With GGA-PBE, we obtain for GeSiCSn [Cm] (+0.75% biaxial strain in the (100) plane) a unit-cell edge length a of 12.74 angstrom, a cell length b of 3.549 angstrom, a cell parameter along the c axis of 7.056 angstrom, a ρ of 4.912 g/cc, a mean distance to the closest neighbouring atom of 2.091 angstrom and a min. Ge–1NN distance of 2.330 angstrom.